Calculated properties

[rev-vdW-DF2] clean Al(111), ordered monolayer of the thiol C12H10S (R-SH → RS* + ½ H2, R = biphenyl-4-yl), 4.84 molecules per square nanometre, with 2 in the computational cell: average number of bonds to the surface = 2 per molecule, mean molecule–substrate sulfur–aluminum bond distance = 2.51 Å
[rev-vdW-DF2] alpha-cristobalite SiO₂ (101) surface carrying 4.9 × 10¹⁴ single silanols/cm², band of the Si-O stretch of OH bonded to Si (mixed with the bend of OH bonded to Si; motion of the slab's own bonds; 5 modes per cell) at the reacting site before the step O-H* + GaMe3 → O-GaMe2* + CH4, simulation cell of 1.6 nm² (remark: such values missed their lab check in r2SCAN+rVV10): intensity-weighted mean harmonic frequency = 894 1/cm
[r2SCAN molecular dynamics] ML WSe₂, one impact of a neutral 25 eV Ar atom, normally incident, impact parameters 0.51 Å (Se, at the top) and 1.48 Å (W, 1.7 Å below the top), 0 K, depth zero at the highest host atom, positive inward, negative outward (remark: one trajectory, not a mean): net potential-energy increase ΔE_p after 140.8 fs = 14.06 eV, net potential-energy increase ΔE_p after 354.9 fs = 12.13 eV
[PBEsol ΔSCF on r2SCAN+rVV10 geometries] OH- and NH-covered beta-phase Si₃N₄(0001) (6.0 and 6.0 per nm², respectively), C atom (bonded to 3 H and C; 2.7 Å above the adsorbate-free surface's top heavy atom) of intact adsorbed GaEt3, at a coverage of 0.67/nm² (remark: not checked against measurements; the surface is metastable, as it has a lower form): C 1s binding energy shift relative to C bonded to 3 H and C in gas-phase GaEt3 = -1.06 eV
[DFT-HSE06] substitutional zinc (Zn_Hf) near the interface in an amorphous HfO₂-on-In₃GaZn₂O₈ stack, both layers amorphous, within a-HfO₂, 0.9 Å beyond interface 2, first shell of 8 O (remark: one site in one model): net spin polarization N↑ − N↓ in charge state +2 = 0.00 μ_B, shortest bond length of the Zn atom, to O, charge state +2 = 1.962 Å, IAO atomic charge of Zn for the defect in charge state +2 = 1.51 e
[r2SCAN with HSE06 band edges] Zn₄SeS₃ in P4̄3m, antimony replacing zinc (Sb_Zn), ordered alloy, under the most favorable growth conditions for the defect, Δμ_Sb = 0 eV and Δμ_Zn = -1.23 eV relative to the elemental phases (remark: not checked against measurements): formation energy for E_F in the middle of the band gap = 1.86 eV
[DFT-r2SCAN] amorphous Ga-Zn oxide (Ga:Zn = 2:1), Ga atom (bonded to 4 O; 3.58 Å from the defect) at an O vacancy with one H 3.0 Å away (charge -1; as H on metal; the missing O was bonded to 2 Ga and 2 Zn; the metals nearest to the vacant site are Ga at 1.1 Å, Ga at 1.7 Å, Zn at 2.5 Å, Ga at 3.2 Å and Zn at 3.4 Å) (remark: not checked against measurements; a learned potential made the glass; metals trap two of the electrons; includes a lasting rearrangement of the glass; without the cell's charged background, about 0.2 eV higher per unit of positive charge; with the core hole its sign may differ): initial-state Ga 1s core-level binding energy shift relative to the Ga average in the defect-free film = -0.24 eV, initial-state gallium 1s core-electron binding energy minus that of the same atom without the defect = -0.19 eV
[DFT-HSE06] cubic Y2O3 in Ia-3, Ge on Y's site next to interstitial O, charge +2, spin 1/2, on the Y site with 6 O at a mean 2.28 Å, about C1 symmetry, nucleus: O with 1 O at 1.44 Å and 3 Y at 2.25 to 2.39 Å, 3.45 Å from the atom with the most spin: a_iso(¹⁷O) = -1.15 MHz, electron–nuclear dipolar coupling constant T for ¹⁷O (A∥ = A_iso + 2T) = -3.91 MHz, ¹⁷O nuclear quadrupole coupling e²Qq/h = -18.8 MHz, quadrupolar asymmetry parameter η_Q = 0.03, ∫(ρ↑ − ρ↓) dV over the atom's Voronoi cell = 0.015 electrons, site-projected net spin of p character (PAW sphere) = 0.012 electrons
[r2SCAN+rVV10] amorphous CaMgSi2O6, one He atom, at one cell's lowest site, centred 2.59 Å from the nearest atom of the undisturbed glass, closest contact He to Ca 2.60 Å, at rest (remark: a learned potential made the glass): Bader topological charge of He = -0.02 e, maximum atomic displacement of the glass = 0.03 Å, strain energy stored in the glass = 0.00 eV
[PBEsol ΔSCF on r2SCAN geometries] 4H-SiC, silicon–sulfur defect pair (Si_C–S_C), 4H polytype, charge +2, on the C site with 4 Si at 1.89 Å, atom: C with 4 Si at 1.84 to 1.90 Å, 3.1 Å from the defect (remark: such values missed their lab check): ΔE_B(C 1s) relative to the same site in the perfect lattice = 0.91 eV, C 1s core-level shift with respect to the site-averaged pristine bulk value = 0.89 eV
[HSE06 on r2SCAN+rVV10 geometries] bilayer of GaSe-type Ga2SSe (Se-Ga-Ga-S from the bottom) on HfS2 in AbC AbbA stacking, stacking order: bottom → top, anions: uppercase, in-plane lattices: strained to match (remark: not checked against measurements): E_VBM relative to the top-surface vacuum level, at k = Γ + 0.21(K − Γ) = -6.588 eV, share of the VBM partial charge density in layer 1 from the bottom = 10 %, share of the VBM partial charge density in layer 2 from the bottom = 90 %, M-point conduction-band minimum (CBM) measured from the upper-surface vacuum level = -5.119 eV, contribution of layer 1 from the bottom to the conduction band minimum = 99 %, contribution of layer 2 from the bottom to the conduction band minimum = 1 %
[RPBE//rev-vdW-DF2] the reaction N(CH3)2* → CH3NCH2* + H* on Al-terminated Al3Ti(110) precovered with 11.4 C per nm², 1.4 nm² cell (remark: the surface itself rearranges; an adsorbed state may be short-lived; the barrier may be too high, as the path starts above the reactants' lowest state; may include a further rebuilding of the surface): activation energy from the adsorbed reactant = 1.17 eV